First-principles data

gaseous Ir(CO)3, name: tricarbonyliridium | binary-encounter-Bethe (BEB) theory on G0W0 levels//ωB97X-D3(BJ) (remark: not checked against measurements) | Maxwellian electron-impact ionization rate coefficient at T<sub>e</sub> = 2 eV 7.2e-16 m³/s | Maxwellian electron-impact ionization rate coefficient at T<sub>e</sub> = 3 eV 4.4e-15 m³/s | Maxwellian electron-impact ionization rate coefficient at T<sub>e</sub> = 5 eV 2.3e-14 m³/s | Maxwellian electron-impact ionization rate coefficient at T<sub>e</sub> = 10 eV 1.1e-13 m³/s